Ta2Ti24O53 [C2, monoclinic] | r2SCAN+U | first-step weight loss due to O2 release 0.7 %
Co4Cu3CaO12 [Im-3, cubic] | r2SCAN | first-step weight loss due to O2 release 2.8 %
TaTi2O6 [C2/m, monoclinic] | r2SCAN+U | first-step weight loss due to O2 release 1.4 %
W2TlCsO8 [P-3, trigonal] | r2SCAN+U | first-step weight loss due to O2 release 0.6 %
Cs9K3Mn2W4O24 [P1] | r2SCAN+U | first-step weight loss due to O2 release 0.9 %
MgW4O12 [P1] | r2SCAN+U | first-step weight loss due to O2 release 3.4 %
NbNiBa2O6 [P6_3mc, hexagonal] | r2SCAN+U | first-step weight loss due to O2 release 1.5 %
Ti3Cu2La2SrBa2O15 [Pma2, orthorhombic] | r2SCAN+U | first-step weight loss due to O2 release 1.4 %
Ag3NaO4 [P2_1/c, monoclinic] | r2SCAN | first-step weight loss due to O2 release 7.8 %
Os2K2O9 [C2/c, monoclinic] | r2SCAN | first-step weight loss due to O2 release 2.7 %
Ta2Ti22O49 [Pmm2, orthorhombic] | r2SCAN+U | first-step weight loss due to O2 release 0.7 %
MnSn3O8 [Pmmm] | r2SCAN+rVV10 | first-step weight loss due to O2 release 1.8 %